MnTe in Cmc21, -2.4% biaxial strain in the (100) plane by optB88-vdW+U+SOC → largest on-site spin moment 4.475 Bohr magnetons, maximum absolute local orbital moment 0.018 Bohr magnetons [experiment: unstrained MnTe (NiAs type, P63/mmc): ordered moment = 5 μB (for Mn)]